Relaxed structures from a DFT study of interstitial H near the interface of amorphous SiO2 on monolayer MoS2

They can include metastable forms and reference structures, such as a clean host or a free molecule. Learned potentials proposed many of the starting structures, and made any amorphous part.

A periodic cell (H9Mo16O86S32Si41, charge +1), relaxed in HSE06+D3(BJ):
184
Lattice="12.6898 0 0 0 10.9897 0 0 0 22.2049" pbc="T T T"
S 0.741 0.085 1.502
S 3.91 0.089 1.496
S 7.086 0.086 1.496
S 10.262 0.078 1.494
S 2.327 2.841 1.498
S 5.505 2.836 1.5
S 8.679 2.828 1.498
S 11.849 2.832 1.495
S 0.747 5.583 1.504
S 3.915 5.577 1.507
S 7.089 5.572 1.508
S 10.27 5.575 1.505
S 2.34 8.323 1.538
S 5.503 8.324 1.505
S 8.68 8.331 1.501
S 11.841 8.32 1.507
Mo 0.745 1.917 3.035
Mo 3.915 1.922 3.031
Mo 7.092 1.916 3.036
Mo 10.263 1.911 3.034
Mo 2.33 4.665 3.046
Mo 5.501 4.662 3.043
Mo 8.682 4.656 3.038
Mo 11.851 4.664 3.036
Mo 0.738 7.408 3.048
Mo 3.922 7.402 3.048
Mo 7.1 7.41 3.035
Mo 10.258 7.408 3.04
Mo 2.329 10.169 3.045
Mo 5.499 10.166 3.034
Mo 8.671 10.155 3.033
Mo 11.846 10.155 3.038
S 0.738 0.09 4.579
S 3.912 0.104 4.565
S 7.087 0.086 4.572
S 10.251 0.074 4.557
S 2.33 2.829 4.575
S 5.503 2.829 4.575
S 8.681 2.825 4.575
S 11.851 2.836 4.556
S 0.738 5.577 4.585
S 3.918 5.573 4.585
S 7.097 5.576 4.573
S 10.261 5.573 4.572
S 2.33 8.33 4.581
S 5.513 8.325 4.558
S 8.674 8.326 4.574
S 11.841 8.325 4.58
H 4.931 9.086 6.559
H 11.761 6.624 7.047
O 11.049 1.384 7.108
O 4.663 9.707 7.246
H 10.943 0.475 7.392
O 10.996 3.942 7.664
O 11.083 6.62 7.728
H 10.241 8.256 7.703
O 9.716 9.069 7.77
O 0.637 2.674 7.885
Si 11.69 2.531 8.023
O 7.236 9.863 8.017
Si 5.689 10.092 8.407
Si 10.884 5.258 8.596
H 6.13 3.161 8.726
Si 8.441 9.051 8.746
O 5.37 0.674 8.783
O 3.104 2.116 8.867
O 7.976 7.542 9.134
Si 1.523 2.306 9.191
O 9.389 5.325 9.209
O 5.503 3.14 9.463
O 6.711 5.283 9.503
Si 4.49 1.735 9.563
O 11.428 2.214 9.611
O 12.025 5.137 9.728
O 5.453 9.224 9.737
O 0.94 0.886 9.76
Si 8.106 6.1 9.8
O 8.753 9.791 10.143
O 1.326 3.455 10.326
O 4.124 5.192 10.307
Si 5.588 4.608 10.421
O 1.687 6.028 10.418
O 11.201 10.729 10.423
Si 12.157 1.038 10.458
Si 0.596 4.862 10.683
O 3.648 7.685 10.785
Si 4.541 8.977 11.024
O 9.114 1.209 11.137
Si 3.126 6.218 11.093
Si 9.706 10.677 11.061
O 4.405 1.639 11.151
O 3.538 10.229 11.233
O 8.147 6.034 11.412
O 12.466 1.44 11.993
O 5.895 4.336 11.954
O 10.586 5.965 11.986
Si 3.767 0.533 12.18
O 9.179 3.643 12.185
O 0.2 4.985 12.261
O 5.525 8.813 12.295
O 7.018 2.142 12.428
Si 8.646 2.126 12.39
Si 9.189 5.263 12.38
O 0.797 10.052 12.525
O 9.743 10.077 12.565
O 2.377 1.139 12.691
O 3.109 5.925 12.682
O 12.55 7.598 12.748
Si 0.85 0.643 12.903
Si 11.909 6.124 12.897
Si 6.116 3.26 13.161
O 4.799 0.087 13.332
Si 0.714 8.75 13.48
Si 5.822 9.825 13.532
O 7.33 10.358 13.536
O 9.111 1.326 13.731
O 2.219 8.178 13.718
O 4.709 2.764 13.773
Si 8.887 10.695 13.809
O 8.905 5.579 13.921
Si 2.782 6.7 14.075
O 0.435 0.857 14.43
O 6.946 3.857 14.408
O 11.435 5.975 14.436
O 4.167 6.799 14.91
O 5.56 9.049 14.901
O 0.076 9.266 14.885
O 1.625 5.967 14.954
Si 9.94 6.035 15.077
O 9.381 10.076 15.189
Si 4.11 2.836 15.294
O 2.869 3.828 15.282
O 9.37 7.474 15.519
Si 0.3 10.717 15.584
O 3.631 1.385 15.787
Si 4.853 7.936 15.83
Si 6.823 3.642 16.019
Si 1.837 4.788 16.055
O 5.246 3.419 16.293
O 9.965 5.001 16.308
Si 9.27 8.891 16.28
O 1.68 10.695 16.408
O 11.8 0.195 16.519
O 7.637 2.316 16.483
O 0.553 3.897 16.517
O 3.71 8.675 16.694
O 7.431 4.885 16.856
O 5.966 7.369 16.87
Si 2.711 0.801 16.983
O 7.871 9.114 17.085
O 10.53 8.909 17.263
O 2.464 5.415 17.411
Si 8.923 4.89 17.542
O 9.65 1.072 17.628
O 1.92 1.995 17.715
Si 11.207 0.793 17.889
Si 8.432 2.078 17.89
Si 0.653 2.999 17.892
Si 6.699 8.368 17.942
O 3.654 0.022 18.028
Si 3.879 9.412 18.13
O 12.016 2.155 18.233
O 9.058 3.505 18.352
O 9.236 6.12 18.503
O 5.465 9.266 18.536
O 12.686 8.453 18.696
Si 11.181 9.05 18.735
H 6.889 0.801 18.927
Si 2.128 5.216 19.005
O 11.312 10.647 19.045
O 7.438 1.576 19.055
O 1.021 4.018 19.091
O 2.743 8.794 19.086
O 7.447 7.771 19.238
H 3.945 4.071 19.643
O 1.526 6.558 19.63
Si 1.326 8.157 19.591
Si 8.918 7.204 19.66
O 10.134 8.284 19.717
O 3.468 4.877 19.838
O 0.959 8.78 21.026
O 8.834 6.551 21.123
H 8.03 6.102 21.392
H 1.61 8.71 21.732

A periodic cell (H9Mo16O86S32Si41, charge +1), relaxed in HSE06+D3(BJ):
184
Lattice="12.6898 0 0 0 10.9897 0 0 0 22.2049" pbc="T T T"
S 12.081 2.657 1.54
S 0.985 5.409 1.548
S 10.49 5.404 1.547
S 10.493 10.892 1.549
S 2.557 2.662 1.552
S 5.739 2.666 1.619
S 8.916 2.651 1.554
S 4.152 5.422 1.568
S 7.316 5.414 1.571
S 2.574 8.147 1.567
S 12.072 8.141 1.553
S 5.735 8.162 1.57
S 8.912 8.164 1.558
S 0.977 10.896 1.556
S 4.143 10.897 1.558
S 7.329 10.897 1.561
Mo 0.972 1.747 3.086
Mo 4.104 1.722 3.105
Mo 7.371 1.718 3.112
Mo 10.504 1.74 3.088
Mo 2.565 4.491 3.098
Mo 5.734 4.544 3.123
Mo 8.912 4.485 3.094
Mo 12.081 4.491 3.076
Mo 0.976 7.236 3.089
Mo 4.146 7.245 3.113
Mo 7.336 7.248 3.099
Mo 10.492 7.234 3.09
Mo 2.562 9.979 3.099
Mo 5.736 9.997 3.105
Mo 8.911 9.977 3.099
Mo 12.078 9.976 3.086
S 5.736 2.653 4.548
S 2.533 2.66 4.639
S 8.945 2.658 4.641
S 12.085 2.67 4.607
S 0.967 5.404 4.626
S 7.347 5.43 4.645
S 10.5 5.402 4.62
S 12.077 8.148 4.628
S 2.548 8.155 4.64
S 5.747 8.163 4.636
S 8.919 8.15 4.635
S 0.965 10.901 4.627
S 4.132 10.893 4.637
S 7.338 10.882 4.648
S 10.501 10.89 4.618
S 4.129 5.426 4.653
H 5.733 2.64 5.901
O 10.977 1.463 7.123
H 4.571 8.574 7.184
O 4.503 9.511 7.368
H 10.722 0.617 7.497
H 11.912 6.898 7.551
O 10.907 4.029 7.689
H 10.093 8.302 7.707
O 9.544 9.102 7.709
O 11.006 6.709 7.803
O 0.54 2.753 7.905
O 7.08 9.875 7.999
Si 11.599 2.619 8.061
Si 5.543 10.116 8.453
O 5.165 0.692 8.594
Si 10.776 5.328 8.654
Si 8.299 9.093 8.738
O 3.006 2.176 8.843
Si 1.454 2.363 9.201
O 9.269 5.384 9.21
O 7.871 7.591 9.156
O 5.422 3.126 9.44
Si 4.462 1.837 9.487
O 6.566 5.378 9.498
O 11.317 2.279 9.633
O 0.833 0.946 9.751
O 11.944 5.202 9.756
Si 7.958 6.133 9.815
O 5.427 9.382 9.874
O 8.659 9.867 10.099
O 1.225 3.5 10.345
Si 5.476 4.493 10.3
O 3.999 5.123 10.274
O 1.612 6.083 10.436
O 11.105 10.786 10.414
Si 12.061 1.097 10.466
Si 0.525 4.916 10.706
O 3.691 7.632 10.692
Si 9.606 10.726 11.047
O 9.026 1.256 11.143
O 4.321 1.489 11.053
Si 3.095 6.199 11.057
Si 4.468 8.958 11.085
O 3.362 10.103 11.345
O 8.057 6.07 11.426
O 5.805 4.347 11.882
O 12.371 1.488 12.003
O 10.497 5.982 12.006
Si 3.662 0.493 12.137
O 9.083 3.673 12.213
O 0.127 5.032 12.282
Si 8.543 2.157 12.4
Si 9.088 5.294 12.39
O 5.417 8.778 12.384
O 6.923 2.152 12.458
O 0.667 10.092 12.526
O 9.63 10.097 12.542
O 2.292 1.154 12.659
O 3.061 5.979 12.666
O 12.439 7.64 12.767
Si 0.766 0.683 12.894
Si 11.819 6.157 12.912
Si 6.005 3.314 13.101
O 4.706 0.112 13.315
Si 0.618 8.79 13.478
Si 5.716 9.855 13.563
O 7.234 10.363 13.566
O 9.023 1.341 13.732
O 4.605 2.813 13.745
O 2.127 8.223 13.699
Si 8.792 10.713 13.799
O 8.819 5.618 13.936
Si 2.707 6.749 14.045
O 0.376 0.902 14.433
O 6.823 3.935 14.361
O 11.355 6.003 14.457
O 1.544 6.011 14.921
O 4.071 6.861 14.919
O 0.005 9.307 14.898
O 5.439 9.142 14.97
Si 9.859 6.059 15.086
O 9.312 10.093 15.177
Si 4.027 2.877 15.263
O 2.793 3.878 15.295
O 9.294 7.493 15.555
Si 0.226 10.763 15.581
O 3.534 1.431 15.77
Si 4.747 7.988 15.854
Si 6.734 3.697 15.961
Si 1.75 4.847 16.031
O 5.167 3.44 16.275
O 9.881 5.023 16.321
Si 9.199 8.925 16.279
O 7.576 2.38 16.419
O 1.591 10.744 16.435
O 11.721 0.246 16.515
O 0.471 3.951 16.506
O 3.597 8.688 16.749
O 7.333 4.933 16.826
O 5.873 7.421 16.89
Si 2.63 0.859 16.976
O 7.806 9.153 17.1
O 10.467 8.954 17.266
O 2.352 5.503 17.392
Si 8.813 4.928 17.529
O 9.57 1.135 17.617
O 1.843 2.053 17.721
Si 8.329 2.123 17.841
Si 11.125 0.853 17.875
Si 0.574 3.058 17.879
Si 6.617 8.423 17.948
O 3.582 0.087 18.023
Si 3.795 9.477 18.147
O 11.94 2.21 18.233
O 8.923 3.548 18.358
O 9.127 6.156 18.502
O 5.386 9.33 18.546
Si 11.1 9.108 18.738
H 6.709 0.86 18.759
O 12.615 8.528 18.769
O 7.307 1.579 18.968
Si 2.04 5.284 18.98
O 11.226 10.709 19.045
O 0.932 4.087 19.079
O 2.652 8.909 19.139
O 7.359 7.826 19.255
H 3.98 4.27 19.4
Si 8.835 7.252 19.648
Si 1.268 8.21 19.64
O 1.45 6.613 19.659
O 10.048 8.337 19.717
O 3.401 4.93 19.782
O 8.775 6.594 21.121
O 1.006 8.702 21.164
H 8.053 5.991 21.302
H 1.118 9.635 21.347

A periodic cell (H9Mo16O86S32Si41, net moment 1 μB), relaxed in HSE06+D3(BJ):
184
Lattice="12.6898 0 0 0 10.9897 0 0 0 22.2049" pbc="T T T"
S 3.895 5.549 1.534
S 7.132 5.541 1.531
S 0.753 0.046 1.573
S 10.277 0.039 1.565
S 3.922 0.056 1.58
S 7.1 0.054 1.577
S 2.351 2.783 1.592
S 5.518 2.78 1.623
S 8.681 2.77 1.588
S 11.863 2.783 1.571
S 0.759 5.532 1.57
S 10.282 5.524 1.567
S 2.341 8.289 1.59
S 5.514 8.289 1.554
S 8.705 8.296 1.552
S 11.855 8.279 1.568
Mo 5.511 4.679 3.028
Mo 0.758 1.87 3.116
Mo 3.923 1.859 3.149
Mo 10.277 1.865 3.113
Mo 2.341 4.617 3.117
Mo 8.697 4.608 3.106
Mo 11.863 4.621 3.102
Mo 0.75 7.363 3.107
Mo 3.926 7.364 3.092
Mo 7.121 7.37 3.074
Mo 10.272 7.363 3.098
Mo 2.335 10.118 3.114
Mo 5.513 10.113 3.102
Mo 8.691 10.104 3.099
Mo 11.859 10.111 3.107
Mo 7.111 1.853 3.152
S 3.916 0.018 4.647
S 7.113 0.003 4.649
S 10.266 0.023 4.632
S 11.864 2.798 4.628
S 0.749 5.537 4.65
S 3.942 5.534 4.627
S 7.097 5.537 4.611
S 10.273 5.533 4.635
S 2.341 8.276 4.64
S 5.53 8.262 4.606
S 8.685 8.27 4.63
S 11.853 8.277 4.641
S 0.747 0.038 4.654
S 2.328 2.794 4.662
S 8.71 2.791 4.66
S 5.517 2.649 4.816
H 5.512 1.668 5.781
H 4.91 8.826 6.758
O 11.102 1.384 7.134
H 11.836 6.693 7.218
O 4.616 9.531 7.343
H 10.816 0.545 7.498
O 10.985 3.968 7.69
H 10.21 8.291 7.71
O 9.675 9.099 7.748
O 11.059 6.644 7.779
O 0.631 2.718 7.915
O 7.188 9.845 8.007
Si 11.691 2.564 8.054
Si 5.647 10.088 8.445
Si 10.852 5.273 8.642
O 5.281 0.658 8.668
Si 8.407 9.066 8.742
O 3.1 2.137 8.866
Si 1.545 2.327 9.206
O 9.357 5.334 9.238
O 7.99 7.56 9.153
Si 4.559 1.818 9.512
O 5.509 3.111 9.46
O 6.647 5.369 9.505
O 11.403 2.237 9.633
O 0.924 0.91 9.763
O 12.012 5.152 9.758
Si 8.049 6.104 9.813
O 5.506 9.319 9.851
O 8.738 9.834 10.12
Si 5.555 4.485 10.3
O 4.079 5.117 10.274
O 1.308 3.463 10.354
O 1.676 6.048 10.442
O 11.193 10.748 10.426
Si 12.148 1.061 10.465
Si 0.595 4.875 10.702
O 3.727 7.623 10.717
O 9.115 1.228 11.146
O 4.407 1.501 11.088
Si 3.159 6.176 11.056
Si 4.544 8.937 11.066
Si 9.693 10.697 11.053
O 3.459 10.104 11.325
O 8.135 6.049 11.429
O 5.878 4.338 11.887
O 12.452 1.454 12.005
O 10.574 5.965 12.008
Si 3.748 0.479 12.143
O 9.17 3.649 12.21
O 0.196 4.992 12.283
O 7.005 2.137 12.445
Si 8.624 2.135 12.395
Si 9.167 5.27 12.386
O 5.493 8.755 12.368
O 0.756 10.058 12.526
O 9.717 10.076 12.553
O 2.373 1.123 12.675
O 3.131 5.941 12.666
O 12.528 7.604 12.763
Si 0.847 0.65 12.894
Si 11.898 6.125 12.911
Si 6.082 3.292 13.092
O 4.779 0.077 13.328
Si 0.702 8.756 13.476
Si 5.794 9.821 13.554
O 7.309 10.339 13.553
O 9.093 1.321 13.733
O 4.689 2.774 13.738
O 2.209 8.191 13.706
Si 8.864 10.693 13.798
O 8.897 5.584 13.935
Si 2.785 6.713 14.044
O 0.446 0.866 14.431
O 6.896 3.911 14.357
O 11.431 5.98 14.457
O 1.623 5.976 14.922
O 4.151 6.823 14.917
O 0.079 9.27 14.893
O 5.532 9.093 14.957
Si 9.932 6.037 15.083
O 9.371 10.075 15.18
Si 4.101 2.839 15.251
O 2.85 3.821 15.257
O 9.36 7.472 15.538
Si 0.301 10.725 15.577
O 3.623 1.393 15.77
Si 4.827 7.953 15.848
Si 6.799 3.674 15.956
Si 1.828 4.797 16.016
O 5.23 3.425 16.262
O 9.953 5.008 16.324
Si 9.261 8.898 16.275
O 7.633 2.353 16.412
O 1.674 10.703 16.417
O 11.8 0.206 16.512
O 0.539 3.915 16.491
O 3.678 8.666 16.732
O 7.404 4.908 16.819
O 5.944 7.384 16.891
Si 2.707 0.82 16.968
O 7.867 9.122 17.094
O 10.527 8.926 17.256
O 2.458 5.425 17.374
Si 8.882 4.904 17.531
O 9.64 1.111 17.58
O 1.91 2.015 17.698
Si 8.399 2.093 17.828
Si 11.19 0.82 17.864
Si 0.643 3.02 17.865
Si 6.685 8.388 17.949
O 3.65 0.049 18.02
Si 3.865 9.439 18.143
O 12.005 2.179 18.213
O 8.994 3.515 18.343
O 9.189 6.127 18.507
O 5.456 9.298 18.54
O 12.677 8.505 18.719
Si 11.163 9.081 18.73
H 6.818 0.795 18.778
O 7.388 1.543 18.959
Si 2.121 5.239 18.964
O 11.271 10.682 19.034
O 1.01 4.044 19.062
O 2.731 8.849 19.125
O 7.426 7.797 19.254
H 3.973 4.132 19.553
O 1.521 6.584 19.587
Si 1.317 8.183 19.603
Si 8.899 7.221 19.661
O 10.117 8.3 19.703
O 3.462 4.903 19.798
O 8.843 6.579 21.13
O 0.949 8.747 21.062
H 8.052 6.127 21.429
H 1.595 8.649 21.77

A periodic cell (H9Mo16O86S32Si41, charge -1), relaxed in HSE06+D3(BJ):
184
Lattice="12.6898 0 0 0 10.9897 0 0 0 22.2049" pbc="T T T"
S 4.049 0.143 1.446
S 2.429 8.388 1.444
S 5.695 8.396 1.409
S 0.865 0.142 1.458
S 7.237 0.146 1.453
S 10.399 0.136 1.466
S 2.465 2.901 1.499
S 5.64 2.898 1.499
S 8.816 2.89 1.486
S 11.984 2.889 1.484
S 0.9 5.613 1.514
S 4.049 5.582 1.508
S 7.206 5.603 1.522
S 10.407 5.617 1.513
S 8.826 8.375 1.474
S 11.968 8.36 1.482
Mo 4.071 7.496 2.858
Mo 4.053 1.949 3.007
Mo 0.874 1.951 3.012
Mo 7.236 1.953 3.012
Mo 10.398 1.962 3.017
Mo 8.812 4.699 3.042
Mo 11.997 4.705 3.039
Mo 0.877 7.461 3.015
Mo 7.233 7.47 2.999
Mo 10.397 7.465 3.025
Mo 2.46 10.212 2.98
Mo 5.645 10.21 2.971
Mo 8.809 10.203 2.997
Mo 11.982 10.201 3.001
Mo 2.488 4.691 3.091
Mo 5.609 4.688 3.09
S 0.883 0.112 4.542
S 4.051 0.114 4.514
S 7.217 0.112 4.536
S 10.388 0.114 4.524
S 2.521 8.349 4.493
S 5.601 8.347 4.483
S 8.8 8.384 4.545
S 2.459 2.823 4.564
S 5.646 2.824 4.565
S 8.813 2.861 4.565
S 11.989 2.867 4.551
S 0.875 5.644 4.579
S 7.232 5.646 4.568
S 10.405 5.631 4.562
S 11.989 8.383 4.554
S 4.052 5.408 4.833
H 4.046 4.298 5.678
H 5.013 9.034 6.519
H 10.97 6.374 6.748
O 11.001 1.37 7.131
O 4.665 9.576 7.238
H 10.9 0.453 7.389
O 10.918 3.912 7.705
O 10.957 6.557 7.699
H 10.226 8.279 7.76
O 9.7 9.092 7.828
O 0.582 2.656 7.907
Si 11.639 2.514 8.049
O 7.199 9.845 8.059
Si 5.632 10.069 8.412
Si 10.775 5.232 8.628
O 5.262 0.62 8.749
Si 8.404 9.044 8.783
O 3.065 2.116 8.889
Si 1.503 2.3 9.2
O 7.986 7.527 9.166
O 9.299 5.258 9.294
Si 4.525 1.8 9.537
O 5.466 3.102 9.486
O 6.585 5.368 9.539
O 11.376 2.201 9.641
O 11.948 5.181 9.74
O 0.902 0.884 9.784
Si 8.005 6.075 9.834
O 5.402 9.207 9.757
O 8.714 9.781 10.188
O 1.241 3.457 10.325
Si 5.505 4.47 10.332
O 4.027 5.098 10.321
Si 12.124 1.035 10.478
O 1.625 6.034 10.456
O 11.172 10.719 10.454
Si 0.529 4.869 10.676
O 3.657 7.6 10.82
Si 4.51 8.916 11.041
O 4.366 1.518 11.125
Si 3.094 6.143 11.102
Si 9.675 10.671 11.086
O 9.091 1.202 11.172
O 3.452 10.106 11.312
O 8.076 6.036 11.455
O 5.835 4.315 11.92
O 12.43 1.427 12.02
O 10.518 5.972 12.014
Si 3.726 0.466 12.158
O 9.135 3.636 12.22
O 0.129 4.966 12.262
O 5.517 8.777 12.308
Si 8.595 2.121 12.409
Si 9.121 5.259 12.396
O 6.974 2.115 12.459
O 0.74 10.028 12.548
O 9.721 10.073 12.597
O 2.348 1.091 12.707
O 3.038 5.877 12.709
O 12.499 7.582 12.772
Si 0.82 0.621 12.912
Si 11.854 6.108 12.902
Si 6.049 3.264 13.118
O 4.754 0.049 13.342
Si 0.671 8.727 13.498
Si 5.79 9.803 13.531
O 7.296 10.345 13.554
O 2.17 8.149 13.746
O 9.069 1.322 13.757
O 4.66 2.749 13.777
Si 8.848 10.693 13.824
O 8.862 5.564 13.949
Si 2.743 6.669 14.087
O 0.407 0.839 14.446
O 6.88 3.868 14.38
O 11.401 5.957 14.451
O 4.137 6.78 14.912
O 5.545 9.027 14.911
O 0.039 9.247 14.91
O 1.606 5.955 15.013
Si 9.907 6.02 15.088
O 9.333 10.071 15.211
Si 4.084 2.814 15.297
O 2.837 3.802 15.324
O 9.341 7.461 15.535
Si 0.275 10.7 15.597
O 3.604 1.367 15.812
Si 4.827 7.916 15.827
Si 6.789 3.637 15.982
Si 1.825 4.773 16.104
O 5.224 3.392 16.292
O 9.943 4.988 16.324
Si 9.229 8.879 16.29
O 7.618 2.315 16.446
O 1.656 10.671 16.42
O 11.786 0.19 16.543
O 0.532 3.894 16.57
O 3.682 8.657 16.69
O 7.402 4.875 16.83
O 5.931 7.346 16.88
Si 2.682 0.781 17.001
O 7.835 9.088 17.106
O 10.494 8.911 17.267
Si 8.879 4.877 17.538
O 2.46 5.388 17.466
O 9.626 1.077 17.619
O 1.874 1.959 17.739
Si 11.176 0.787 17.904
Si 8.391 2.067 17.863
Si 0.629 2.982 17.935
Si 6.661 8.34 17.959
O 3.617 10.98 18.045
Si 3.839 9.379 18.132
O 11.982 2.147 18.266
O 9.008 3.491 18.347
O 9.187 6.111 18.497
O 5.421 9.234 18.548
O 12.643 8.446 18.688
Si 11.137 9.041 18.741
H 6.708 0.893 18.814
O 7.394 1.53 19.006
O 0.996 3.996 19.138
Si 2.097 5.202 19.051
O 2.702 8.742 19.073
O 11.263 10.638 19.059
O 7.402 7.746 19.26
O 1.438 6.538 19.65
Si 1.274 8.143 19.598
Si 8.877 7.177 19.674
O 10.09 8.265 19.71
O 3.473 4.836 19.803
H 3.51 4.849 20.762
O 0.914 8.805 21.008
O 8.838 6.502 21.119
H 8.038 6.15 21.517
H 1.531 8.731 21.75

A periodic cell (H9Mo16O86S32Si41, net moment 1 μB), relaxed in HSE06+D3(BJ):
184
Lattice="12.6898 0 0 0 10.9897 0 0 0 22.2049" pbc="T T T"
S 10.34 0.042 1.505
S 0.806 0.055 1.503
S 3.99 0.058 1.494
S 7.177 0.056 1.498
S 2.402 2.814 1.524
S 5.588 2.808 1.524
S 8.76 2.795 1.514
S 11.923 2.8 1.511
S 0.832 5.537 1.541
S 7.16 5.523 1.544
S 10.344 5.536 1.527
S 2.386 8.303 1.511
S 5.615 8.305 1.478
S 8.762 8.288 1.517
S 11.915 8.276 1.524
S 3.993 5.529 1.57
Mo 0.815 1.874 3.047
Mo 3.995 1.877 3.041
Mo 7.178 1.872 3.048
Mo 10.341 1.874 3.049
Mo 4.004 7.427 2.979
Mo 2.399 10.138 3.037
Mo 5.587 10.134 3.027
Mo 8.751 10.116 3.043
Mo 11.922 10.117 3.047
Mo 2.401 4.609 3.104
Mo 5.587 4.604 3.1
Mo 8.761 4.616 3.063
Mo 11.926 4.625 3.06
Mo 0.814 7.369 3.066
Mo 7.181 7.368 3.051
Mo 10.336 7.37 3.06
S 5.582 8.29 4.549
S 0.816 0.045 4.586
S 7.166 0.04 4.58
S 10.329 0.034 4.571
S 3.993 0.053 4.563
S 2.397 2.754 4.595
S 5.594 2.753 4.595
S 8.762 2.78 4.595
S 11.925 2.794 4.575
S 0.801 5.548 4.614
S 7.189 5.547 4.604
S 10.338 5.537 4.595
S 2.423 8.298 4.567
S 8.75 8.291 4.59
S 11.919 8.292 4.597
S 3.996 5.398 4.767
H 3.995 4.409 5.725
H 4.925 8.937 6.662
O 11.137 1.383 7.096
H 11.857 6.711 7.272
O 4.623 9.622 7.265
H 10.779 0.571 7.458
O 10.98 3.965 7.678
H 10.202 8.311 7.716
O 9.663 9.116 7.749
O 11.053 6.641 7.791
O 0.634 2.727 7.913
Si 11.694 2.562 8.037
O 7.176 9.852 8.011
Si 5.628 10.097 8.427
Si 10.839 5.263 8.642
O 5.284 0.652 8.743
Si 8.394 9.073 8.744
O 3.093 2.133 8.873
O 7.994 7.559 9.142
Si 1.536 2.317 9.207
O 9.341 5.323 9.228
Si 4.549 1.835 9.537
O 5.485 3.137 9.462
O 6.634 5.381 9.507
O 11.389 2.219 9.608
O 0.91 0.896 9.745
O 11.992 5.126 9.761
Si 8.042 6.106 9.809
O 5.435 9.234 9.772
O 8.716 9.834 10.128
Si 5.542 4.505 10.311
O 4.076 5.16 10.28
Si 12.134 1.046 10.448
O 1.291 3.442 10.364
O 1.652 6.026 10.439
O 11.175 10.737 10.417
Si 0.575 4.854 10.708
O 3.637 7.653 10.78
Si 4.51 8.95 11.042
O 9.106 1.231 11.144
O 4.385 1.564 11.122
Si 3.123 6.179 11.076
Si 9.678 10.697 11.054
O 3.469 10.158 11.286
O 8.129 6.055 11.425
O 5.863 4.35 11.896
O 12.439 1.441 11.987
O 10.565 5.971 12.003
Si 3.738 0.508 12.15
O 9.162 3.654 12.204
O 0.176 4.978 12.288
O 5.494 8.79 12.321
O 6.993 2.146 12.437
Si 8.613 2.142 12.39
Si 9.159 5.275 12.383
O 0.757 10.052 12.524
O 9.708 10.083 12.555
O 2.353 1.127 12.688
O 3.085 5.912 12.68
O 12.53 7.598 12.754
Si 0.828 0.645 12.89
Si 11.889 6.125 12.907
Si 6.072 3.298 13.097
O 4.761 0.082 13.332
Si 0.697 8.751 13.476
Si 5.784 9.828 13.533
O 7.297 10.354 13.543
O 9.081 1.331 13.731
O 2.201 8.181 13.716
O 4.68 2.783 13.751
Si 8.852 10.703 13.797
O 8.891 5.589 13.931
Si 2.767 6.699 14.057
O 0.404 0.861 14.421
O 6.899 3.905 14.358
O 11.422 5.992 14.453
O 4.149 6.803 14.903
O 5.529 9.07 14.921
O 0.065 9.266 14.888
O 1.615 5.979 14.961
Si 9.925 6.044 15.081
O 9.354 10.082 15.179
Si 4.1 2.849 15.269
O 2.842 3.823 15.283
O 9.347 7.478 15.535
Si 0.294 10.72 15.573
O 3.634 1.401 15.791
Si 4.826 7.939 15.825
Si 6.799 3.677 15.96
Si 1.829 4.798 16.053
O 5.231 3.444 16.265
O 9.96 5.013 16.318
Si 9.237 8.905 16.272
O 7.618 2.347 16.423
O 1.685 10.7 16.38
O 11.813 0.196 16.535
O 0.539 3.92 16.528
O 3.675 8.658 16.701
O 7.417 4.908 16.815
O 5.94 7.374 16.87
Si 2.702 0.812 16.969
O 7.841 9.125 17.084
O 10.495 8.935 17.262
O 2.463 5.424 17.412
Si 8.892 4.897 17.526
O 9.642 1.109 17.572
O 1.886 1.987 17.705
Si 8.399 2.087 17.829
Si 11.187 0.817 17.876
Si 0.64 3.009 17.893
Si 6.67 8.376 17.938
O 3.63 0.022 18.022
Si 3.847 9.411 18.125
O 11.994 2.176 18.238
O 9.009 3.508 18.335
O 9.201 6.117 18.508
O 5.43 9.263 18.54
H 6.686 0.939 18.74
O 12.649 8.493 18.697
Si 11.139 9.08 18.731
O 7.412 1.518 18.97
Si 2.108 5.233 18.992
O 11.256 10.678 19.048
O 1.009 4.027 19.096
O 2.709 8.8 19.091
O 7.419 7.779 19.237
O 1.458 6.566 19.611
Si 1.285 8.171 19.584
O 3.491 4.865 19.74
Si 8.89 7.212 19.653
O 10.102 8.297 19.712
H 3.509 4.85 20.697
O 0.928 8.779 21.029
O 8.819 6.566 21.123
H 8.047 6.055 21.369
H 1.589 8.715 21.727
